HfZn2O4 (C2/m) by HSE06+BSE => refractive index at 589 nm with excitons 2.067
TiZn6O8 (Fm-3m) by HSE06+BSE => refractive index at 589 nm with excitons 2.199
MgO (Fm-3m), +1.5% shear deformation between [001] and [110] by HSE06+BSE => refractive index at 589 nm with excitons 1.849; vs experimental value: unstrained MgO (Fm-3m): refractive index = 1.74 (at 589 nm)
ordered Mg0.5Zn0.5S (P3m1), +2% uniaxial strain parallel to [1-100] by HSE06+BSE => refractive index at 589 nm with excitons 2.401